Calculated properties

With LC-ωPBE-D3(BJ)/SMD//B3LYP-D4, we obtain for Zr-O bond breaking by aqueous H2O2 in the Zr(OH)3-OSi(OH)3 cluster model of Zr silicate without splitting the etchant's O-O bond (extra explicit waters: 3, etchant: 1 M, path: new group binds to the metal first) (remark: this method missed its lab check; the change with temperature is unreliable; the metal has fewer neighbors than in many solids, so may react far more easily than its film; the metal may hold too few waters; ωB97M-V's barriers on metals are below measured ones; forms with a further bridge, which can be much lower, were left out) a log10 of the reaction rate per bond in 1/s from the Eyring equation at 80 °C with 1 M etchant of 6.4.